First-principles data

An O atom (bonded to 1 In, 1 Ga and 2 Zn; 2.24 Å from the defect) at an O vacancy (charge 0; the missing O was bonded to 2 Ga and 1 Zn; nearest metals Ga at 1.7 Å, Ga at 1.8 Å, Zn at 1.9 Å, Zn at 2.9 Å and Zn at 3.6 Å) in amorphous InGaZnO4 of low density (5.24 g/cm³) was studied in HSE06 on r2SCAN geometries (remark: such values missed their lab check; a learned potential made the glass), where its ¹⁷O NMR quadrupolar coupling parameter C_Q equals -3.31 MHz.